{"formula": "tetragonal Sr8Cr3RuO16", "sg": "I422, No. 97", "xc": "r2SCAN+U", "VB effective density of states at 300 K [cm⁻³]": 6.8e+19, "VB1–VB2 splitting in the spin channel of the VBM [eV]": 0.17, "splitting between the highest spin-up and highest spin-down valence states [eV]": 0.23}
{"formula": "Cs2Cu3PdF12", "sg": "R-3m", "xc": "r2SCAN meta-GGA", "VB effective density of states at 300 K [cm⁻³]": 3e+20, "VB1–VB2 splitting in the spin channel of the VBM [eV]": 0.01, "splitting between the highest spin-up and highest spin-down valence states [eV]": 0.03}
{"formula": "monoclinic Cs2UBr5F", "sg": "Cm, No. 8", "xc": "r2SCAN+U", "VB effective density of states at 300 K [cm⁻³]": 3.7e+20, "VB1–VB2 splitting in the spin channel of the VBM [eV]": 0.05, "splitting between the highest spin-up and highest spin-down valence states [eV]": 1.08}
{"formula": "orthorhombic Gd4O4Se3", "sg": "Amm2, No. 38", "xc": "r2SCAN meta-GGA", "VB effective density of states at 300 K [cm⁻³]": 2.5e+19, "VB1–VB2 splitting in the spin channel of the VBM [eV]": 0.14, "splitting between the highest spin-up and highest spin-down valence states [eV]": 0.01}
{"formula": "ZnFeCrO4", "sg": "Imma", "xc": "r2SCAN+U", "VB effective density of states at 300 K [cm⁻³]": 3.7e+19, "VB1–VB2 splitting in the spin channel of the VBM [eV]": 0.12, "splitting between the highest spin-up and highest spin-down valence states [eV]": 0.51}
{"formula": "cubic Rb4Pa3NpS12", "sg": "Im-3m, No. 229", "xc": "r2SCAN+rVV10", "VB effective density of states at 300 K [cm⁻³]": 1.7e+20, "VB1–VB2 splitting in the spin channel of the VBM [eV]": 0.00, "splitting between the highest spin-up and highest spin-down valence states [eV]": 0.03}
{"formula": "monoclinic MgNiFe4O8", "sg": "C2/m, No. 12", "xc": "r2SCAN+U", "VB effective density of states at 300 K [cm⁻³]": 2.4e+19, "VB1–VB2 splitting in the spin channel of the VBM [eV]": 0.38, "splitting between the highest spin-up and highest spin-down valence states [eV]": 0.70}
{"formula": "rhombohedral La3AmZr4O14", "sg": "R-3m, No. 166", "xc": "r2SCAN meta-GGA", "VB effective density of states at 300 K [cm⁻³]": 1.1e+21, "VB1–VB2 splitting in the spin channel of the VBM [eV]": 0.18, "splitting between the highest spin-up and highest spin-down valence states [eV]": 1.89}
{"formula": "monoclinic Ag2CoV2S6", "sg": "C2/m, No. 12", "xc": "r2SCAN meta-GGA", "VB effective density of states at 300 K [cm⁻³]": 3.4e+20, "VB1–VB2 splitting in the spin channel of the VBM [eV]": 0.00, "splitting between the highest spin-up and highest spin-down valence states [eV]": 0.02}
{"formula": "rhombohedral GaNpCl4", "sg": "R-3m, No. 166", "xc": "r2SCAN+rVV10", "VB effective density of states at 300 K [cm⁻³]": 8e+19, "VB1–VB2 splitting in the spin channel of the VBM [eV]": 0.09, "splitting between the highest spin-up and highest spin-down valence states [eV]": 1.35}
{"formula": "Rb2UPu2Se6", "sg": "C2/m", "xc": "r2SCAN+rVV10", "VB effective density of states at 300 K [cm⁻³]": 1.6e+20, "VB1–VB2 splitting in the spin channel of the VBM [eV]": 0.26, "splitting between the highest spin-up and highest spin-down valence states [eV]": 1.55}
{"formula": "orthorhombic Sr3Y2BiCu3FeO12", "sg": "Amm2, No. 38", "xc": "r2SCAN+U", "VB effective density of states at 300 K [cm⁻³]": 5.2e+19, "VB1–VB2 splitting in the spin channel of the VBM [eV]": 0.50, "splitting between the highest spin-up and highest spin-down valence states [eV]": 0.00}
{"formula": "monoclinic K3Y2USe6", "sg": "C2/m, No. 12", "xc": "r2SCAN+rVV10", "VB effective density of states at 300 K [cm⁻³]": 5.4e+20, "VB1–VB2 splitting in the spin channel of the VBM [eV]": 0.00, "splitting between the highest spin-up and highest spin-down valence states [eV]": 2.10}
{"formula": "trigonal (NH4)2CrF5·6H2O", "sg": "P-3c1, No. 165", "xc": "r2SCAN+U+rVV10", "VB effective density of states at 300 K [cm⁻³]": 1.3e+21, "VB1–VB2 splitting in the spin channel of the VBM [eV]": 0.00, "splitting between the highest spin-up and highest spin-down valence states [eV]": 1.34}
{"formula": "triclinic V4O5F7", "sg": "P1, No. 1", "xc": "r2SCAN+U", "VB effective density of states at 300 K [cm⁻³]": 1.8e+20, "VB1–VB2 splitting in the spin channel of the VBM [eV]": 0.10, "splitting between the highest spin-up and highest spin-down valence states [eV]": 1.65}
{"formula": "monoclinic K2SrUTe4", "sg": "P2/m, No. 10", "xc": "r2SCAN+rVV10", "VB effective density of states at 300 K [cm⁻³]": 3.2e+19, "VB1–VB2 splitting in the spin channel of the VBM [eV]": 0.37, "splitting between the highest spin-up and highest spin-down valence states [eV]": 0.56}
{"formula": "SrCu2(TeO3)2Cl2", "sg": "P21", "xc": "r2SCAN meta-GGA", "VB effective density of states at 300 K [cm⁻³]": 2.8e+20, "VB1–VB2 splitting in the spin channel of the VBM [eV]": 0.05, "splitting between the highest spin-up and highest spin-down valence states [eV]": 0.14}
{"formula": "rhombohedral Na4Ac3NpS8", "sg": "R-3m, No. 166", "xc": "r2SCAN+rVV10", "VB effective density of states at 300 K [cm⁻³]": 4.7e+20, "VB1–VB2 splitting in the spin channel of the VBM [eV]": 0.00, "splitting between the highest spin-up and highest spin-down valence states [eV]": 1.62}
{"formula": "monoclinic RuH2Cl6", "sg": "C2/c, No. 15", "xc": "r2SCAN+rVV10", "VB effective density of states at 300 K [cm⁻³]": 2.8e+20, "VB1–VB2 splitting in the spin channel of the VBM [eV]": 0.01, "splitting between the highest spin-up and highest spin-down valence states [eV]": 0.39}
{"formula": "Mn(NH2SO3)2·4H2O", "sg": "P21/c", "xc": "r2SCAN+U+rVV10", "VB effective density of states at 300 K [cm⁻³]": 3e+20, "VB1–VB2 splitting in the spin channel of the VBM [eV]": 0.00, "splitting between the highest spin-up and highest spin-down valence states [eV]": 1.51}
{"formula": "orthorhombic LaAmZr2O7", "sg": "Imma, No. 74", "xc": "r2SCAN meta-GGA", "VB effective density of states at 300 K [cm⁻³]": 4.2e+20, "VB1–VB2 splitting in the spin channel of the VBM [eV]": 0.10, "splitting between the highest spin-up and highest spin-down valence states [eV]": 2.09}
{"formula": "monoclinic BaVMoO6", "sg": "C2, No. 5", "xc": "r2SCAN+U", "VB effective density of states at 300 K [cm⁻³]": 2.8e+20, "VB1–VB2 splitting in the spin channel of the VBM [eV]": 1.50, "splitting between the highest spin-up and highest spin-down valence states [eV]": 1.64}
{"formula": "triclinic SrCa7Mn6Al2O20", "sg": "P1, No. 1", "xc": "r2SCAN+U", "VB effective density of states at 300 K [cm⁻³]": 8.8e+19, "VB1–VB2 splitting in the spin channel of the VBM [eV]": 0.01, "splitting between the highest spin-up and highest spin-down valence states [eV]": 0.03}
{"formula": "cubic Cs2KGdI6", "sg": "Fm-3m, No. 225", "xc": "r2SCAN+rVV10", "VB effective density of states at 300 K [cm⁻³]": 3.4e+20, "VB1–VB2 splitting in the spin channel of the VBM [eV]": 0.00, "splitting between the highest spin-up and highest spin-down valence states [eV]": 0.01}